First-principles data

Q: What does transition-state theory on r2SCAN+rVV10 give for the etch step Br2(g) → Br (on a further Ge) + Br (on the site's own Ge), with the surface's Ge-Ge and Ge-Ge (the named bond) parted (the first reaction of Br2 near the Ge-Ge back bond of (*Ge)2GeBr2; once the site has reacted with 1 HBr) on Ge(111) with one H on each top Ge atom (1.25 nm² cell) (remark: this method missed its lab check on barriers; a lower path may exist; another bond may react more easily)?
A: The log10 of the reaction rate per free site (s⁻¹) from the gas at 1 Torr and 25 °C is -2.9, the log10 of the reaction rate per free site (s⁻¹) from the gas at 1 Torr and 250 °C is -0.6, the log10 of the reaction rate per free site (s⁻¹) from the gas at 1 Torr and 600 °C is 0.8, the log10 of the first-order rate constant in s⁻¹ for reaction of the adsorbed reactant at 25 °C is 0.2, the log10 of the first-order rate constant in s⁻¹ for reaction of the adsorbed reactant at 250 °C is 5.6 and the log10 of the first-order rate constant in s⁻¹ for reaction of the adsorbed reactant at 600 °C is 8.5.

Q: What does transition-state theory on RPBE//r2SCAN+rVV10 give for the etch step (*O)SiCl3 + HCl(g) → *OH + SiCl4(g) (HCl breaking the last Si-O back bond; once the site has reacted with 2 HCl) on α-cristobalite SiO2(101) with 4.9 Cl per nm² (1.63 nm² cell) (remark: r2SCAN+rVV10 missed its lab check on barriers)?
A: The log10 of the reaction rate per free site in s⁻¹ from the gas phase at 1 Torr and 25 °C is -33.0, the log10 of the reaction rate per free site in s⁻¹ from the gas phase at 1 Torr and 250 °C is -18.0 and the log10 of the reaction rate per free site in s⁻¹ from the gas phase at 1 Torr and 600 °C is -9.9.

Q: What does transition-state theory on RPBE//r2SCAN+rVV10 give for the reaction Si-H* + SiH3Me → Si-SiH2Me* + H2 (ligand exchange on a hydrogen-ended surface) on Si(100)-(2×1), with one H on each dimer atom (1.18 nm² cell) (remark: not checked against measurements; a lower path may exist)?
A: The log10 of the reaction rate per free site (s⁻¹) from the gas phase at 1 Torr and 100 °C is -35.7, the log10 of the reaction rate per free site (s⁻¹) from the gas phase at 1 Torr and 200 °C is -27.6, the log10 of the reaction rate per free site (s⁻¹) from the gas phase at 1 Torr and 300 °C is -22.4 and the log10 of the reaction rate per free site (s⁻¹) from the gas phase at 1 Torr and 400 °C is -18.7.

Task: estimate the transition-state theory on RPBE//r2SCAN+rVV10 result for the etch step (*N)2(*NH)Si(OH) + H2O(g) → (*N)(*NH)Si(OH)2 + *NH (H2O breaking the Si-N back bond (to *N), with a neighbouring group of the surface as the proton's relay) on β-Si3N4(0001) surface with 6.0 OH groups and 6.0 NH groups per nm² (1.50 nm² cell) (remark: r2SCAN+rVV10 missed its lab check on barriers; the saddle may be that of another motion; the surface is metastable, as it has a lower form).
Answer: log10 of the reaction rate per free site in s⁻¹ from the gas phase at 1 Torr and 25 °C -31.5, log10 of the reaction rate per free site in s⁻¹ from the gas phase at 1 Torr and 250 °C -17.3, log10 of the reaction rate per free site in s⁻¹ from the gas phase at 1 Torr and 600 °C -9.7 and base-10 logarithm of the first-order rate constant in s⁻¹ for reaction of the adsorbed reactant at 25 °C -23.6

Q: What does transition-state theory on r2SCAN+rVV10 give for the reaction AsH3(g) → AsH2* + H* (dissociative adsorption; AsH2 goes to the Al rest atom and H to the Al adatom) at an adatom and the nearest rest atom (bare Al and bare Al) on clean AlN(0001)-2×2 with Al adatoms (1.00 nm² cell) (remark: this method missed its lab check on barriers; one fragment hasn't reached its own site)?
A: The log10 of the reaction rate per free site (s⁻¹) from the gas phase at 1 Torr and 1350 °C is 4.4, the log10 of the reaction rate per free site (s⁻¹) from the gas phase at 1 Torr and 1600 °C is 4.2, the log10 of the first-order rate constant in s⁻¹ for barrier crossing from the adsorbed state at 1100 °C is 11.5, the log10 of the first-order rate constant in s⁻¹ for barrier crossing from the adsorbed state at 1350 °C is 11.8 and the log10 of the first-order rate constant in s⁻¹ for barrier crossing from the adsorbed state at 1600 °C is 12.0.